VThO4F in C2/m by r2SCAN shifted to the HSE06 gap -> refractive index n along [010] at λ = 589 nm 1.87, refractive index at 589 nm nearly normal to the bc plane 1.96, refractive index at 6° from [001] at a wavelength of 589 nm 1.99
CoMgCaF6 in P-31c by r2SCAN+U shifted to the HSE06 gap -> refractive index for 589 nm light polarised normal to the c axis 1.45, n (E ∥ c, λ = 589 nm) 1.44
N2O4 in P-1 by r2SCAN+rVV10 shifted to the HSE06 gap -> refractive index at 589 nm in a direction 46° from the a axis 1.34, refractive index at 30° from [001] at a wavelength of 589 nm 1.98, refractive index at 589 nm in a direction 49° from the a axis 2.08
BiCsGeO4 in P21/m by r2SCAN shifted to the HSE06 gap -> refractive index at 5° from [001] at a wavelength of 589 nm 1.85, refractive index n along [010] at λ = 589 nm 1.86, refractive index at 589 nm nearly normal to the bc plane 1.91
Co4AcO8 in C2/m by r2SCAN+U shifted to the HSE06 gap -> index of refraction at 589 nm almost perpendicular to the ab-plane 2.22, refractive index n along [010] at λ = 589 nm 2.49, refractive index at 589 nm in a direction 6° from the a axis 2.66
RbCdGeP2 in P-1 by r2SCAN+rVV10 shifted to the HSE06 gap -> refractive index at 589 nm normal to the bc plane 2.98, refractive index at 18° from [001] at a wavelength of 589 nm 3.43, refractive index n along [010] at λ = 589 nm 3.49
AlReGe in I4mm by r2SCAN shifted to the HSE06 gap+SOC -> refractive index for 589 nm light polarised normal to the c axis 4.39, n (E ∥ c, λ = 589 nm) 5.20
TaMgBiO5 in Pbca by r2SCAN shifted to the HSE06 gap -> a-axis refractive index at 589 nm 2.22, refractive index n along [010] at λ = 589 nm 2.22, n (E ∥ c, λ = 589 nm) 2.19
BiP3O9 in P21/c by r2SCAN shifted to the HSE06 gap -> refractive index at 589 nm in a direction 11° from the a axis 1.73, refractive index n along [010] at λ = 589 nm 1.75, refractive index at 14° from [001] at a wavelength of 589 nm 1.75
NpYSr2O6 in P21/c by r2SCAN shifted to the HSE06 gap -> refractive index at 589 nm in a direction 55° from the a axis 1.95, refractive index n along [010] at λ = 589 nm 1.96, refractive index at 20° from [001] at a wavelength of 589 nm 1.97
Fe2CaRbBr8 in P-1 by r2SCAN+U+rVV10 shifted to the HSE06 gap -> refractive index at 589 nm in a direction 9° from the a axis 1.95, index of refraction at 589 nm almost perpendicular to the ab-plane 1.97, refractive index for 589 nm light polarised at an angle of 10° to the b-axis 2.02
CH6ClNO in Pbcm by r2SCAN+rVV10 shifted to the HSE06 gap -> a-axis refractive index at 589 nm 1.57, refractive index n along [010] at λ = 589 nm 1.60, n (E ∥ c, λ = 589 nm) 1.59